First-principles data

Q: What does HSE12s give for V₂CS in #194?
A: The lowest zone-center optical phonon frequency (negative if imaginary) is 123.2 1/cm.

Task: estimate the PET-OMat-S (machine-learned potential) result for Al₅PtCo₂ in #139.
Answer: bulk modulus B0 145 GPa